Simulation summary

* antipolar orthorhombic Pbca HfO₂, epitaxial constraint: polar phase (111), biaxial strain +2%, orientation chosen by lowest energy for this phase: r2SCAN+rVV10 mean Bader charge on Hf atoms 2.74 e, mean Bader charge on O atoms -1.37 e